DFT results

We ran r2SCAN ΔSCF on r2SCAN+rVV10 geometries on a Xe atom (no bond to the surface) of reacted XeF2 (split into Xe (with no bond to the surface), CH3F (with CH3 from the slab, with no bond to the surface) and F (on Si)) on Si(111) slab with every first-layer Si terminated by a single CH3 (adsorbate coverage of 0.87 per nm²) (remark: not checked against measurements; other products may be lower) and found that its xenon 3d5/2 core-electron binding energy shift (ΔCEBE) from Xe bonded to 2 F in gaseous XeF2 is -4.30 eV, its Xe 3d5/2 BE shift, initial-state part (reference: Xe bonded to 2 F in gas-phase XeF2) is -3.28 eV and its screening contribution to the Xe 3d5/2 binding energy shift with respect to Xe bound to 2 F atoms in gaseous XeF2 is -1.02 eV.